{"formula": "Cs₃Ca₂MgCl₉", "sg": "P-3m1", "case": "300 K", "xc": "r²SCAN+rVV10", "frequency at 50% cumulative lattice thermal conductivity [cm^-1]": 58, "frequency at 90% cumulative lattice thermal conductivity [cm^-1]": 228}